DFT results

Task: estimate the r2SCAN+U+rVV10 result for Cs2VBr4Cl2 [Fmmm].
Answer: principal EFG component Vzz at the Cs site -2.05 ×10²¹ V/m², Cs-site field-gradient asymmetry parameter 0.41, size of the Cs NMR quadrupolar coupling CQ 0.170 MHz, highest pure quadrupole resonance frequency of cesium 0.036 MHz, principal EFG component Vzz at the V site 8.68 ×10²¹ V/m² and V-site field-gradient asymmetry parameter 0.17

Q: What does r2SCAN+rVV10 give for C5H17N2NaO11P2 [P-1]?
A: The principal EFG component Vzz at the Na site is 0.54 ×10²¹ V/m², the Na-site field-gradient asymmetry parameter is 0.42, the size of the Na NMR quadrupolar coupling CQ is 1.36 MHz and the highest pure quadrupole resonance frequency of sodium is 0.698 MHz.

Q: What does r2SCAN meta-GGA give for Ca2CuN2 [I4/mmm]?
A: The principal EFG component Vzz at the Ca site is 3.55 ×10²¹ V/m², the Ca-site field-gradient asymmetry parameter is 0.00, the size of the Ca NMR quadrupolar coupling CQ is 3.50 MHz, the highest pure quadrupole resonance frequency of calcium is 0.750 MHz, the principal EFG component Vzz at the Cu site is -12.6 ×10²¹ V/m² and the Cu-site field-gradient asymmetry parameter is 0.00.

Task: estimate the r2SCAN meta-GGA result for MgInSn4 [P21/c].
Answer: principal EFG component Vzz at the Mg site -0.84 ×10²¹ V/m², Mg-site field-gradient asymmetry parameter 0.15, size of the Mg NMR quadrupolar coupling CQ 4.06 MHz, highest pure quadrupole resonance frequency of magnesium 1.21 MHz, principal EFG component Vzz at the In site -6.53 ×10²¹ V/m² and In-site field-gradient asymmetry parameter 0.24

Q: What does r2SCAN meta-GGA give for La2GaSi3 [Imm2]?
A: The principal EFG component Vzz at the Ga site is -3.24 ×10²¹ V/m², the Ga-site field-gradient asymmetry parameter is 0.96, the size of the Ga NMR quadrupolar coupling CQ is 13.4 MHz and the highest pure quadrupole resonance frequency of gallium is 7.65 MHz.

Q: What does r2SCAN meta-GGA give for ferroelectric lithium metatantalate?
A: The principal EFG component Vzz at the Li site is 0.084 ×10²¹ V/m², the Li-site field-gradient asymmetry parameter is 0.00, the size of the Li NMR quadrupolar coupling CQ is 0.081 MHz, the highest pure quadrupole resonance frequency of lithium is 0.041 MHz, the principal EFG component Vzz at the Ta site is 4.15 ×10²¹ V/m² and the Ta-site field-gradient asymmetry parameter is 0.00.

Task: estimate the r2SCAN+U result for SrAgCu2F8 [I-4].
Answer: principal EFG component Vzz at the Ag site -29.9 ×10²¹ V/m², Ag-site field-gradient asymmetry parameter 0.00, principal EFG component Vzz at the Sr site 8.01 ×10²¹ V/m², Sr-site field-gradient asymmetry parameter 0.00, size of the Sr NMR quadrupolar coupling CQ 59.1 MHz and highest pure quadrupole resonance frequency of strontium 9.85 MHz

Task: estimate the r2SCAN+U result for Na4LiCe3O8 [R-3m].
Answer: principal EFG component Vzz at the Li site 0.06 ×10²¹ V/m², Li-site field-gradient asymmetry parameter 0.00, size of the Li NMR quadrupolar coupling CQ 0.057 MHz and highest pure quadrupole resonance frequency of lithium 0.028 MHz

Task: estimate the r2SCAN meta-GGA result for LaRh6SiAs3 [P-6m2].
Answer: principal EFG component Vzz at the La site -3.38 ×10²¹ V/m², La-site field-gradient asymmetry parameter 0.00, size of the La NMR quadrupolar coupling CQ 16.8 MHz, highest pure quadrupole resonance frequency of lanthanum 3.61 MHz, principal EFG component Vzz at the Si site -0.19 ×10²¹ V/m² and Si-site field-gradient asymmetry parameter 0.00

Task: estimate the r2SCAN meta-GGA result for Gd6IrO12 [R-3].
Answer: principal EFG component Vzz at the Gd site -25.0 ×10²¹ V/m², Gd-site field-gradient asymmetry parameter 0.40, size of the Gd NMR quadrupolar coupling CQ 768 MHz and highest pure quadrupole resonance frequency of gadolinium 394 MHz

Q: What does r2SCAN meta-GGA give for Ti2NiRh2CuAl2 [P-4m2]?
A: The principal EFG component Vzz at the Al site is 0.18 ×10²¹ V/m², the Al-site field-gradient asymmetry parameter is 0.96, the size of the Al NMR quadrupolar coupling CQ is 0.636 MHz and the highest pure quadrupole resonance frequency of aluminum is 0.169 MHz.

Q: What does r2SCAN meta-GGA give for Ca4CuZn [P4/mmm]?
A: The principal EFG component Vzz at the Cu site is 0.36 ×10²¹ V/m², the Cu-site field-gradient asymmetry parameter is 0.00, the size of the Cu NMR quadrupolar coupling CQ is 1.92 MHz and the highest pure quadrupole resonance frequency of copper is 0.960 MHz.